Q: What does r²SCAN give for antimony on the arsenic site (Sb_As) in SrRh2As2 (space group I4/mmm) (on 1 of 10 sublattice sites)?
A: The substitution energy is 0.52 eV.

Task: estimate the r²SCAN result for Hg substituting for Au in Sr2AuGa4Ge3 (space group P-4m2) (1 in 4).
Answer: substitution energy 0.67 eV

Q: What does PET-MAD-S 1.6 (machine-learned potential) give for As substituting for Te (site 2 of 2) in Pt3Se4Te2 (space group R3) (1 in 8) (remark: doubtful: it includes the strain energy of another functional's geometry)?
A: The substitution energy is 0.25 eV.

Q: What does r²SCAN give for palladium on the nickel site (Pd_Ni) (next to 3 Al, 1 Cu, 3 Ni and 4 Ti) in Ti2Ni3CuAl2 (space group P3m1) (on 1 of 12 sublattice sites)?
A: The substitution energy is -0.05 eV.

Q: What does HSE06 give for nitrogen on the oxygen site (N_O) in Ba2HfFeO6 (space group Fm-3m) (on 1 of 18 sublattice sites) (remark: doubtful: it includes the strain energy of another functional's geometry)?
A: The substitution energy is 4.49 eV.

Q: What does PBEsol give for iron on the zinc site (Fe_Zn) in Ba2ZnO3 (space group C2/c) (on 1 of 4 sublattice sites)?
A: The substitution energy is 1.19 eV.

Task: estimate the r²SCAN+rVV10 result for iridium on the aluminum site (Ir_Al) in β-aluminum titanate (space group Cmcm) (on 1 of 12 sublattice sites).
Answer: substitution energy 7.87 eV

Task: estimate the PET-OMat-S (machine-learned potential) result for gold on the vanadium site (Au_V) in vanadium monoselenide (space group Cmcm) (on 1 of 16 sublattice sites) (remark: doubtful).
Answer: substitution energy 1.36 eV

Task: estimate the LDA result for Hg substituting for Ga in CaZn3Ga (space group I4mm) (1 in 5) (remark: doubtful: it includes the strain energy of another functional's geometry).
Answer: substitution energy 0.22 eV

Task: estimate the PBEsol result for selenium on the antimony site (Se_Sb) in chalcopyrite ZnSiSb2 (on 1 of 32 sublattice sites) (remark: doubtful).
Answer: substitution energy 0.07 eV

Task: estimate the vdW-DF2 result for copper on the iron site (Cu_Fe) in Fe2Co3Pt3 (space group Pmmm) (on 1 of 8 sublattice sites) (remark: doubtful: it includes the strain energy of another functional's geometry).
Answer: substitution energy 0.56 eV

Task: estimate the HSE06 result for vanadium on the titanium site (12-fold site) in TiW (space group R3) (on 1 of 16 sublattice sites).
Answer: substitution energy 0.13 eV

Task: estimate the SOGGA result for germanium on the arsenic site (Ge_As) (site 3 of 3) in Al6P2As3Sb (space group P3m1) (on 1 of 9 sublattice sites).
Answer: substitution energy 1.39 eV

Task: estimate the SG4 result for hafnium on the lanthanum site (Hf_La) (site 3 of 3) in BaLa5Sb6 (space group C2/m) (on 1 of 15 sublattice sites) (remark: doubtful: it includes the strain energy of another functional's geometry).
Answer: substitution energy 1.33 eV

Task: estimate the SOGGA result for Bi substituting for Te (site 3 of 6) in Cd4Zn3SeTe6 (space group R3m) (1 in 18) (remark: doubtful: it includes the strain energy of another functional's geometry).
Answer: substitution energy 1.81 eV

Task: estimate the PET-OMAD-S (machine-learned potential) result for iodine on the tellurium site (I_Te) in Ti2Te3 (space group R-3) (on 1 of 18 sublattice sites).
Answer: substitution energy 0.14 eV

Task: estimate the r²SCAN result for lead on the molybdenum site (Pb_Mo) in MoNi5 (space group F-43m) (on 1 of 4 sublattice sites).
Answer: substitution energy 1.09 eV

Q: What does WC give for calcium on the potassium site (Ca_K) in K2H2FeOF5 (space group C2/c) (on 1 of 8 sublattice sites) (remark: doubtful: it includes the strain energy of another functional's geometry)?
A: The substitution energy is -2.86 eV.

Task: estimate the r²SCAN+D3(BJ)-ATM result for zinc on the platinum site (Zn_Pt) (site 2 of 3) in tetragonal Pt3Al (space group P4/mbm) (on 1 of 24 sublattice sites).
Answer: substitution energy -0.43 eV

Q: What does HSE06 give for carbon on the boron site (C_B) in SrIr2B2 (space group Fddd) (on 1 of 12 sublattice sites)?
A: The substitution energy is 1.74 eV.

Q: What does HSE06 give for tin on the sulfur site (Sn_S) in stannite-type copper zinc germanium sulfide (on 1 of 16 sublattice sites) (remark: doubtful: it includes the strain energy of another functional's geometry)?
A: The substitution energy is 3.15 eV.

Q: What does PBEsol give for magnesium on the scandium site (Mg_Sc) in AlB2-type scandium diboride (on 1 of 8 sublattice sites)?
A: The substitution energy is 2.40 eV.

Q: What does MS-B86bl give for indium on the magnesium site (In_Mg) (site 2 of 2) in Mg3Zn4O7 (space group Imm2) (on 1 of 6 sublattice sites) (remark: doubtful: it includes the strain energy of another functional's geometry)?
A: The substitution energy is 3.47 eV.

Task: estimate the HSE06 result for Hf substituting for Nb (next to 1 C and 5 N) in Ti5Nb3C2N6 (space group Pm) (1 in 6) (remark: doubtful: it includes the strain energy of another functional's geometry).
Answer: substitution energy -1.19 eV

Task: estimate the HSE06 result for rhenium on the bismuth site (Re_Bi) in bismuth orthosilicate (space group I-43d) (on 1 of 8 sublattice sites) (remark: doubtful).
Answer: substitution energy 3.14 eV

Q: What does r²SCAN+rVV10 give for gallium on the cobalt site (Ga_Co) in CoNiB (space group Fdd2) (on 1 of 8 sublattice sites) (remark: doubtful: it includes the strain energy of another functional's geometry)?
A: The substitution energy is 0.53 eV.

Task: estimate the MACE-MPA-0 (machine-learned potential) result for Au substituting for Pt (next to 8 Pt and 4 Y) in YCrPt6 (space group P4/mmm) (1 in 24).
Answer: substitution energy 0.61 eV

Task: estimate the r²SCAN+SOC result for V substituting for Ta (site 1 of 4) in Ta15W (space group Pm-3m) (1 in 30).
Answer: substitution energy 0.31 eV

Q: What does optPBE-vdW give for carbon on the nitrogen site (C_N) (next to 2 Al, 1 Ga and 1 In) in ordered In0.2Ga0.2Al0.6N (space group Cm) (on 1 of 15 sublattice sites) (remark: doubtful: it includes the strain energy of another functional's geometry)?
A: The substitution energy is 3.85 eV.

Task: estimate the HSE06 result for indium on the aluminum site (In_Al) in AuAl (space group Cmcm) (on 1 of 12 sublattice sites).
Answer: substitution energy 0.53 eV

Task: estimate the PBEsol result for Cl substituting for Br in NaBrF2 (space group P63/mmc) (1 in 8).
Answer: substitution energy 0.40 eV

Task: estimate the MACE-MPA-0 (machine-learned potential) result for germanium on the aluminum site (Ge_Al) in Sr3Pt4Al4 (space group I-42m) (on 1 of 12 sublattice sites).
Answer: substitution energy 0.27 eV